Simulation summary

When Ag_Si in 4H-silicon carbide (4H polytype, charge +1, spin 1, on the hexagonal site of Si, about C1 symmetry, nucleus: Si with 4 C at 1.86 to 1.89 Å, 1.86 Å from the atom with the most spin) is calculated with r2SCAN on HSE06 geometries (remark: the isotropic part lacks core polarization), the isotropic hyperfine interaction with the ²⁹Si nucleus is 10.5 MHz and the axial spin-dipolar term b of the ²⁹Si A-tensor (A∥ = a_iso + 2b) is 0.17 MHz.